Simulation summary

Formula; Theory; Remark; ΔEv (film relative to the substrate) [eV]; ΔEc (film relative to the substrate) [eV]
SnSe (100) [Pnma] grown on hexagonal CdS (10-10); r2SCAN+rVV10 with HSE06 band edges; -; 1.27; 0.0588
MgTi2O5 (001) grown on Si (111), fit 2; r2SCAN+rVV10 with HSE06 band edges; -; -2.95; 0.387
Ag2BaSnSe4 (100) grown on hexagonal Si3N4 (10-10); r2SCAN+rVV10 with HSE06 band edges; -; 1.46; -3.46
GaGeTe (0001) grown on SrGa2Te4 (010); r2SCAN+rVV10 with HSE06 band edges; -; -0.273; -0.316
Gd2O3 (110) grown on Y2O3 (110); r2SCAN+rVV10 with HSE06 band edges; 4f levels left out; 0.192; -0.0948
Rb2PtCl6 (111) grown on Ge (111); r2SCAN+rVV10 with HSE06 band edges; -; -2.05; 0.289
BaI2 (100) grown on BiGaO3 (001); r2SCAN+rVV10 with HSE06 band edges; -; 0.753; 1.71
RbF (100) grown on cubic CdSe (100); r2SCAN+rVV10 with HSE06 band edges; -; -3.33; 3.02
Ta3N5 (110) grown on Cu2ZnSnS4 (100); r2SCAN+rVV10 with HSE06 band edges; -; -0.795; 0.111
P-4m2 Si3Ge(110) [diamond structure (100)] on Fm-3m RbBr(100); r2SCAN+rVV10 with HSE06 band edges; -; 2.57; -1.96
RbYS2 (0001) grown on GaAs (111)B; r2SCAN+rVV10 with HSE06 band edges; -; -2.28; -0.363
MoO3 (100) grown on YCuS2 (101); r2SCAN+rVV10 with HSE06 band edges; -; -2.56; -2.00
SrO2 (001) grown on orthorhombic perovskite BaTiO3 (100); r2SCAN+rVV10 with HSE06 band edges; -; 0.811; 2.00
YNbO4 (22-1) grown on Cs2HgO2 (101); r2SCAN+rVV10 with HSE06 band edges; -; -1.60; 0.179
Ia-3 Y2O3(110) on F-43m GaSb(110); r2SCAN+rVV10 with HSE06 band edges; -; -2.73; 2.34
F-43m NbRuSb(110) on P42/nmc HfO2(100); r2SCAN+rVV10 with HSE06 band edges; -; 3.65; -1.66
cubic ZnS (110) grown on GdGaO3 (001), fit 2; r2SCAN+rVV10 with HSE06 band edges; 4f levels left out; 1.74; -0.678
TbNiSb (110) grown on hexagonal MoTe2 (0001); r2SCAN+rVV10 with HSE06 band edges; 4f levels left out; 0.742; -0.0192
trigonal La2O3 (0001) grown on CsICl2 (10-11); r2SCAN+rVV10 with HSE06 band edges; -; 0.146; 2.21
RuAl2 (001) grown on InSe (0001) [P63/mmc]; r2SCAN+rVV10 with HSE06 band edges; -; 1.19; 0.661
CaS (100) grown on LaCuOS (001); r2SCAN+rVV10 with HSE06 band edges; -; -1.07; -0.528
cubic LaAlO3 (100) grown on Cu2ZnSnS4 (001); r2SCAN+rVV10 with HSE06 band edges; -; -2.19; 1.35
NdOBr (001) grown on TiO2 (100) [P42/mnm]; r2SCAN+rVV10 with HSE06 band edges; 4f levels left out; 0.656; 2.78
BaTe3 (100) grown on tetragonal BaTiO3 (210), fit 2; r2SCAN+rVV10 with HSE06 band edges; -; 1.91; 0.00382